DFT results

N atoms randomly occupying interstitial sites in AlIr (Pm-3m, no. 221) (defect-to-lattice-site ratio 2.8:100, initialized at the site selected by a machine-learned force field) was studied in LDA on PBEsol geometries (remark: the interstitials may not be on their most stable site; many interstitials left their starting site), where its density of states at the Fermi level equals 0.19 states/(eV atom).